Compound; Symmetry; System; Method; Remark; Result
BaGeIr; P4/nmm; -1.5% biaxial strain in the (001) plane; DFT-PBEsol; -; wavenumber of the lowest-lying optical phonon at the Brillouin zone centre (negative if imaginary) 66.59 1/cm
Br₆Ca₂Pb; C2/m; +2.4% biaxial strain in the (001) plane; HSE06+D3(BJ); -; wavenumber of the lowest-lying optical phonon at the Brillouin zone centre (negative if imaginary) 11.30 1/cm
SrMgZnGa2; I-4m2; at 2 GPa; DFT-PBEsol; -; density of electronic states g(E) within roughly 0.2 eV on either side of the Fermi level 0.410 states/eV per atom
P₄Ru₆Ti; P6̄m2; -; DFT-PBEsol; -; theoretical bandgap 0.00 eV
HfPtSe₂Te₂; Cm; -; r2SCAN+D3(BJ); -; "cell parameter a 6.679 Å; b-axis lattice constant 3.859 Å; c-axis length 12.08 Å; ρ 8.394 g cm⁻³; avg. NN distance r_NN 2.666 Å; mean bond length at the Hf site for 6-fold coordination 2.775 Å"
Ag₂Cu₃; R3̄m; -; DFT-PBEsol; -; theoretical bandgap 0.00 eV
Po₃S₄Se₂; P1; -; PET-MAD-S 1.6+D3(BJ) (machine-learned potential); -; "VRH shear modulus G 12.15 GPa; Young's modulus (Voigt–Reuss–Hill average) 31.43 GPa; largest normal-mode wavenumber at the simulation cell's Brillouin-zone center 426.6 1/cm; alloy formation enthalpy from the C2/m parent compounds PoSe₂ and PoS₂ 7.450 meV per atom; Poisson's ratio (Hill) 0.293; longitudinal wave speed c_L in a polycrystal 2.615 km/s"
Mg4Al; I4/m; -; DFT-PBEsol; -; "density of electronic states g(E) within roughly 0.2 eV on either side of the Fermi level 0.413 states/eV per atom; polarization-averaged intraband plasma energy 7.774 eV; ω_p (basal plane) 7.701 eV; Drude ħω_p (c-axis component) 7.917 eV; ⟨ρλ⟩ (orientational average) 9.090 10⁻¹⁶ Ω m²; product of resistivity and electron mean free path in the ab plane 9.232 10⁻¹⁶ Ω m²"
Ag₂FH₂Rb; I4/mmm; -; DFT-PBEsol; without LO-TO splitting; highest-frequency Γ mode without LO–TO splitting 1467 1/cm
AlNaO₄Zr; I4̄; -; HSEsol; -; cell volume per atom 16.1 A^3/atom
Nb3Pd; Pm-3n; -; DFT (LDA); -; cell volume per atom 16.4 A^3/atom
CaMnPtSi₂; I4̄m2; -; r2SCAN+rVV10; -; cell volume per atom 17.1 A^3/atom